First-principles data

At the GGA-PBEsol level, trigonal ordered Ta0.5Nb1.5Mo in P-3m1 (strained +1.5% in shear between [0001] and [1-100]) shows a calculated energy gap of 0.00 eV.

According to GGA-PBEsol, monoclinic ordered Mg0.5Zn0.5O in Cm ((010) plane strained biaxially by +1%) has a cell parameter a of 17.03 Å, a cell parameter along the b axis of 3.233 Å, a cell parameter along the c axis of 5.211 Å, a D_calc of 4.226 g/cm3, an average nearest-neighbour interatomic distance of 1.974 Å and a minimum distance from O to its nearest neighbors of 1.965 Å.